First-principles data

When Cu on Si's site in 3C-SiC (F-43m) (charge -1, 2 unpaired electrons) is calculated with GGA-PBEsol (remark: rough, as its electronic state depends on the k-points; sensitive to a small gap between the defect's levels), the longitudinal force constant Φ_L(Cu–C) for the 3 C atoms nearest to Cu is 5.1 eV/Å² and the Cu–C stretching force constant for the 4th nearest C atom is 5.5 eV/Å².